Calculated properties

DFT (r2SCAN) gives 9R perovskite BaSiO3 a shear modulus of 95 GPa and an E-modulus of 236 GPa.

DFT (r2SCAN) gives Mo13As2 (space group #139) a shear modulus of 108 GPa and an E-modulus of 268 GPa.

DFT (r2SCAN) gives La4AlN3 (space group #99) a shear modulus of 47 GPa and an E-modulus of 120 GPa.

DFT (r2SCAN) predicts that SrLaAlSiO6 (space group F-43m) has a shear modulus of 147 GPa and an E-modulus of 360 GPa.

DFT (r2SCAN) gives Zr10ON10 (space group #156) a shear modulus of 111 GPa and an E-modulus of 278 GPa.

DFT-PBEsol predicts that AlB2 (space group #191) has a shear modulus of 124 GPa and an E-modulus of 305 GPa. Experimentally, it has a Young's modulus of 500 GPa (single crystal, platelets, tensile, in platelet plane).

r²SCAN+rVV10 gives DyAl3C3 (space group #160) a shear modulus of 133 GPa and an E-modulus of 316 GPa.

r²SCAN+U gives RhVO4 (space group #12) a shear modulus of 57 GPa and an E-modulus of 155 GPa.

DFT (r2SCAN) gives Tl3InZr2O10 (space group #11) a shear modulus of 40 GPa and an E-modulus of 111 GPa.

r²SCAN+U gives Ra2Fe2GeO7 (space group P21) a shear modulus of 33 GPa and an E-modulus of 87 GPa.

DFT (r2SCAN) predicts that Tl3VO4 (space group P63) has a shear modulus of 8 GPa and an E-modulus of 18 GPa.

DFT-PBEsol gives KNb2O4 (space group #59) a shear modulus of 41 GPa and an E-modulus of 109 GPa.